PET-OMat-S (machine-learned potential) run on CdAgSb in F-43m, #216 (remark: without LO-TO splitting) finished: highest optical phonon frequency at Γ = 120 cm^-1
GFN1-xTB (tight binding) run on NbSe2, atomically thin sheet, biaxial in-plane strain ε = +1.2% (remark: without LO-TO splitting) finished: highest optical phonon frequency at Γ = 254 cm^-1
r2SCAN run on B2NP in R3m, +2% biaxial strain in the (0001) plane (remark: without LO-TO splitting) finished: highest optical phonon frequency at Γ = 975 cm^-1
r2SCAN run on tetragonal rutile VO2 (remark: without LO-TO splitting) finished: highest optical phonon frequency at Γ = 646 cm^-1; vs measured: VO2 (low-temperature phase, P21/c): highest zone-centre phonon = 710 cm⁻¹ (infrared-active, E perpendicular to a_m, infrared spectroscopy)